Simulation summary

CsInS₂ (C2/c, #15) by HSE06 => calculated E_gap 3.4 eV
C6H2N3Cl3 (P21) by r2SCAN+rVV10 => 3p-projected electron count per Cl site in the occupied bands 5.0, chlorine 3p band centre (filled states only, valence band top at zero) -3.40 eV
Ni₃ZrS₃ (R-3, #148) by r²SCAN => nickel 3d density of states at the Fermi energy per eV per nickel atom 0.34, zirconium 4d density of states at the Fermi energy per eV per zirconium atom 0.16, sulfur 3p density of states at the Fermi energy per eV per sulfur atom 0.12
Ti₂VPt (P4/mmm, #123) by r²SCAN => mean atomic volume 15 Å^3/atom
Sr₂RuIrSi₂ (P-4m2, #115) by r²SCAN => intensity reflection coefficient at 450 nm 33 %, intensity reflection coefficient at 550 nm 34 %, intensity reflection coefficient at 633 nm 42 %, intensity reflection coefficient at 650 nm 44 %
Zr6MoRh5 (Cmmm) by r²SCAN => interband contribution to ε2 at 0.5 eV 79, interband contribution to ε2 at 0.75 eV 43, interband contribution to ε2 at 1 eV 33, interband contribution to ε2 at 1.25 eV 31, interband contribution to ε2 at 1.5 eV 24, interband contribution to ε2 at 2 eV 20
Rb₇O₂Cl₃ (I4/mmm, #139) by r2SCAN+rVV10 => ab-plane effective electron mass 0.45 mₑ, electron effective mass along c 0.52 mₑ
CaMg₁₄NiO₁₆ (P4/mmm, #123) by r2SCAN+U => calculated E_gap 4.2 eV